[LDA] BeZnSe2 in Pmn21, No. 31, (010) surface plane, 7.6 Å film: ionization potential = 5.88 eV
[HSE06] MgMn2F6 in R-3, (0001) surface, 10.1 Å film: ionization potential = 7.88 eV
[r²SCAN] CsTiTe2 in C2/c, No. 15, (001) surface plane, 8.8 Å film: ionization potential = 4.52 eV
[PBEsol] RbGeO6I in P312, No. 149, (11-20) surface plane, 5.1 Å film: ionization potential = 5.95 eV
[r²SCAN] K4AgCl5 in I4, No. 79, (100) surface plane, 19.1 Å film: ionization potential = 5.37 eV
[PBEsol] CsVMo2O8 in P-3m1, (10-10) surface, 9.8 Å film: ionization potential = 4.45 eV
[WC] In2GeS in I-42d, (110) surface, 8.5 Å film: ionization potential = 4.73 eV
[PBEsol] Cs2ZnSnTe4 in I-42m, (100) surface, 13.5 Å film: ionization potential = 5.08 eV
[PBEsol] Ca2MgO3 in Immm, No. 71, (001) surface plane, 14.6 Å film: ionization potential = 3.43 eV
[optB88-vdW] LiAgC2 in P-6m2, No. 187, (11-20) surface plane, 7.5 Å film: ionization potential = 6.94 eV
[r2SCAN+D3(BJ)] LaAt3 in Cmcm, sheet, 1 layer: ionization potential = 5.74 eV
[HISS] ordered Sn0.5Ge0.5Se in P21/c, No. 14, atomically thin sheet, 1 layer: ionization potential = 5.11 eV
[HISS] InGaSTe in R3m, No. 160, atomically thin sheet, 3 layers (remark: doubtful): ionization potential = 6.68 eV
[HSE03] NiF3, (11-20) film, about 10 Å thick: ionization potential = 10.01 eV
[r2SCAN+rVV10] Ruddlesden-Popper Sr3Fe2O6 in I4/mmm, No. 139, (101) surface plane, 3.7 Å film (remark: not the ground state): ionization potential = 4.44 eV
[mBEEF] FrTl2Cl3 in I4/mmm, No. 139, (100) surface plane, 7.0 Å film: ionization potential = 5.81 eV
[r²SCAN] wurtzite CdTe in P63mc, (10-10) surface, 4.0 Å film: ionization potential = 5.56 eV; vs experiment: CdTe (F-43m): ionisation energy 5.78 eV
[PBEsol+D3(BJ)] KLi2As in Pmmn, No. 59, (100) surface plane, 8.9 Å film: ionization potential = 3.58 eV
[r²SCAN] Tl2MnSnCl6 in R-3, No. 148, (10-10) surface plane, 8.6 Å film (remark: not the ground state): ionization potential = 6.00 eV
[r²SCAN] MgAgCl3 in P-31m, No. 162, (10-10) surface plane, 5.7 Å film: ionization potential = 7.50 eV
[r²SCAN] tolovkite (IrSbS) in P213, No. 198, (001) surface plane, 6.0 Å film: ionization potential = 5.05 eV
[PBEsol] SnGeSi4 in I-4m2, No. 119, (100) surface plane, 6.0 Å film, hydrogen-capped: ionization potential = 4.53 eV
[PBEsol] Na2UO4 in Pbam, (100) surface, 8.5 Å film: ionization potential = 5.69 eV
[LDA] YAgS2, (001) film, about 12 Å thick (on the ordered crystal's own axes): ionization potential = 5.65 eV